DFT results

formula; system; functional; remark; result
dried a-SiO2 substrate with strained Si exposed at the surface and free OH at 1.4 groups/nm²; reaction SnCl4 → SnCl3* + Cl*, 1.45 nm² cell; ωB97M-V//r2SCAN+rVV10; "not checked against measurements; one patch of a glass that a learned potential made; the slab has a lower form"; reaction energy with the products still adsorbed, referenced to the separated reactants -1.32 eV
Ti(CH3)Cl2(ads) → TiCl2(ads) + CH3(ads) on Al3Ti(110) with Al termination; -; RPBE//rev-vdW-DF2; this method puts whole depositions too far uphill; reaction energy E_rxn, non-interacting separate adsorbates 0.08 eV
the reaction SiHF* → SiF* + H* on Rh(211); -; rev-vdW-DF2; not checked against measurements; reaction energy E_rxn, non-interacting separate adsorbates -1.19 eV
Ru(10-11): cyclo[C(CCH)CHCH(O)CHCH]* → cyclo[C(CC)CHCH(O)CHCH]* + H*; -; optB88-vdW//rev-vdW-DF2; not checked against measurements; reaction energy E_rxn, non-interacting separate adsorbates -0.04 eV
*CCHCHC + *O → *CCHCC + *OH on Mo(110); -; RPBE//rev-vdW-DF2; not checked against measurements; reaction energy E_rxn, non-interacting separate adsorbates 1.18 eV
amorphous HfO2 surface with an OH density of 6.7 nm⁻²; "reaction [C2H5O]* + HfCl4 → Cl* + [C2H5O]HfCl3 at a full inhibitor layer of ethanol (bound by EtOH + OH* → C2H5O* + H2O; 5.9 per nm²), less one molecule per cell,, 1.19 nm² cell"; rev-vdW-DF2//r2SCAN+rVV10; "not checked against measurements; one patch of a glass that a learned potential made; the separated products may be too high"; E(separated products) − E(separated reactants) -0.45 eV
H-precovered Si(001)-(2×1), reaction site excepted, with one Sb atom as the nearest non-bonded top-layer neighbour of like type; reaction Cl* + H* → HCl(g) (recombinative desorption) at the two atoms of one dimer (Si-Cl and Si-H), no H on Sb, 2.36 nm² cell; HSE06-D3(BJ)//r2SCAN+rVV10; not checked against measurements; "energy of reaction to the separated products 3.03 eV; reaction energy with products still adsorbed 2.68 eV; desorption energy E_des (gaseous product) 0.34 eV"
amorphous Al2O3 surface with an OH density of 7.2 nm⁻²; "reaction [C2H3O2]* + AlMe3 → Me* + [C2H3O2]AlMe2* (AlMe3 = trimethylaluminium) at a full inhibitor layer of acetic acid (bound by AcOH + OH* → C2H3O2* + H2O; 5.4 per nm²), 1.11 nm² cell"; optB88-vdW//r2SCAN+rVV10; "not checked against measurements; one patch of a glass that a learned potential made; the reference layer relaxed to a lower form; the slab has a lower form"; reaction energy with the products still adsorbed, referenced to the separated reactants 0.27 eV
dissociation of adsorbed cyclo[CH(SiH3)CHCHCHCH] into adsorbed Cp and adsorbed SiH3 on Si-terminated C54-TiSi2(111); -; r2SCAN+rVV10//rev-vdW-DF2; "not checked against measurements; the surface itself rearranges"; reaction energy E_rxn, non-interacting separate adsorbates -0.48 eV
amorphous SiBCN with 8% H (modelled as Si28B24N54C8H10); reaction Si-N + H2O → Si-OH + H-N of one molecule with one Si-N bond, at one 1.86 Å bond picked for a low transition state, with the attacked Si bonded to 3 N and 1 C, and the leaving N to 3 Si at angles of 107° and 119° to the bond; rev-vdW-DF2 on r2SCAN+rVV10 geometries; "the same calculation in r2SCAN+rVV10 missed its lab check on reaction energies; the glass is a bond-switching model; this glass's gap and easiest reactions may be those of defects"; overall reaction energy from the free gas molecule and guest-free glass to the product (negative if downhill) -1.55 eV
pristine TiN(100); "reaction RuO4 → RuO3* + O* at a full inhibitor layer of butylamine (bound by BuNH2 → C4H10N* + ½ H2; 5.6 per nm²), 1.78 nm² cell"; rev-vdW-DF2//r2SCAN+rVV10; "not checked against measurements; its electronic state is in doubt; other bonds change too; the inhibitors move aside, over an unknown barrier"; reaction energy with the products still adsorbed, referenced to the separated reactants -4.52 eV
NH3* + O* → NH2* + OH* on Si-terminated CoSi2(111); -; r2SCAN+rVV10//rev-vdW-DF2; not checked against measurements; reaction energy E_rxn, non-interacting separate adsorbates -0.68 eV
H-passivated Si(001)-(2×1) with rebonded SB step edges; reaction H* + H* → H2(g) (recombinative desorption) at two neighbouring rebonded atoms at a step's foot (Si-H and Si-H), 4.73 nm² cell; HSE06-D3(BJ)//r2SCAN+rVV10; not checked against measurements; "energy of reaction to the separated products 2.35 eV; reaction energy with products still adsorbed 2.27 eV; desorption energy E_des (gaseous product) 0.08 eV"
the reaction CH2NH2* → CH2NH* + H* on Si-terminated TaSi2(10-12); -; rev-vdW-DF2; "not checked against measurements; the surface itself rearranges"; reaction energy E_rxn, non-interacting separate adsorbates -0.06 eV
β-Si3N4(0001) with 6.0 OH and 6.0 NH per nm², carrying the product of Mo(CO)6 → Mo(CO)5* + CO; reaction Mo(CO)5* + H2 → Mo(CO)5(H2) (which leaves the surface), 1.50 nm² cell; rev-vdW-DF2//r2SCAN+rVV10; "not checked against measurements; the slab has a lower form"; "reaction energy with the products still adsorbed, referenced to the separated reactants -0.04 eV; E(separated products) − E(separated reactants) 0.40 eV; desorption energy E_des of the gas-phase product 0.44 eV"
dissociation of adsorbed Ir(C2H4) into Ir* and C2H4* on Ir(211); -; r2SCAN+rVV10//rev-vdW-DF2; this method puts whole depositions too far uphill; reaction energy E_rxn, non-interacting separate adsorbates 0.06 eV